DFT results

Task: estimate the r²SCAN result for diffusion of germanium along the Σ5 (310)[001] symmetrical tilt grain boundary in body-centered cubic molybdenum (remark: this method missed its lab check).
Answer: energy of substitutional Ge above the most favourable Ge configuration there 0.00 eV and relative energy of the Ge interstitial or interstitialcy, referenced to the most stable Ge state there 1.06 eV